Simulation summary

Compound & System & Theory & Remark & log10 relative uptake rate (bare Ge vs. SiO₂, 600 °C, lower limit) & log₁₀ of the bare Ge to SiO₂ uptake-rate ratio at 500 °C (upper limit) & log₁₀ of the bare Ge to SiO₂ uptake-rate ratio at 600 °C (upper limit) \\
\hline
bare Ge(100), with buckled dimers (p(2×2)) versus amorphous SiO2 with 4.1 OH per nm² & initial uptake of SiCl4 with no inhibitor, precursor at 10 Pa & transition-state theory on rev-vdW-DF2//r2SCAN+rVV10 (no better than guessing on published processes) & this method missed its lab check on sticking probabilities; first steps on ideal surfaces, not a film's selectivity; one patch of a glass that a learned potential made; the limits are for a further step that takes 1 s or no time; the reference surface relaxed to a lower form; the slab has a lower form; this approach missed its lab check on selectivity; uptake on bare Ge may be too low & 0.2 & 4.0 & 3.6 \\